Computed values

Task: estimate the GGA-PBE result for Ag Σ11(113) with Zr.
Answer: boundary energy 0.115 J/m², work of separation 1.74 J/m², segregation energy of the least bound solute -0.213 eV and boundary expansion 0.637 Å

Task: estimate the DFT code (PBE) result for Fe Σ5(310) GB + B + Y.
Answer: boundary energy -1.26 J/m², segregation energy -2.21 eV per solute and boundary expansion 1.25 Å

Q: What does GGA-PBE give for a Σ11(113) boundary in aluminum decorated with two atoms of carbon?
A: The boundary energy is -0.288 J/m², the work of separation is 1.80 J/m², the segregation energy of the least bound solute is -0.682 eV and the boundary expansion is 0.288 Å.

Task: estimate the GGA-PBE result for the Σ11(113) grain boundary in gold with segregated beryllium.
Answer: boundary energy -0.119 J/m², work of separation 1.68 J/m², segregation energy of the least bound solute -0.656 eV and boundary expansion 0.271 Å

Q: What does GGA-PBE give for Ru (10-12) TB containing 2 B solutes?
A: The boundary energy is -0.445 J/m², the work of separation is 5.05 J/m², the embrittling potency is 0.397 eV per solute and the segregation energy of the least bound solute is -1.89 eV.

Task: estimate the VASP (PBEsol) result for the Σ = 5 (310) boundary in molybdenum with two B segregants.
Answer: boundary energy -2.37 J/m², work of separation 6.25 J/m² and boundary expansion 0.487 Å

Task: estimate the GGA-PBE result for W Σ5(310) GB + B + Be.
Answer: boundary energy -1.26 J/m², embrittling potency -0.626 eV per solute, segregation energy of the least bound solute -2.52 eV and boundary expansion 0.504 Å

Q: What does our DFT code (PBE) give for Al Σ5(310) GB + Ni + Y?
A: The boundary energy is -0.720 J/m², the work of separation is 1.99 J/m² and the segregation energy is -0.972 eV per solute.

Task: estimate the VASP (PBEsol) result for the Σ3(112) grain boundary in iron with two segregated boron atoms.
Answer: boundary energy -1.16 J/m², segregation energy -1.02 eV per solute and boundary expansion 0.594 Å

Q: What does VASP (PBEsol) give for V Σ3(112) with Cl?
A: The boundary energy is -0.135 J/m², the segregation energy is -0.391 eV per solute, the segregation energy of the least bound solute is -0.391 eV and the boundary expansion is 0.582 Å.

Q: What does GGA-PBE give for Mo Σ5(310) GB + B + N?
A: The boundary energy is -1.21 J/m², the embrittling potency is -0.048 eV per solute, the segregation energy of the least bound solute is -2.18 eV and the boundary expansion is 0.545 Å.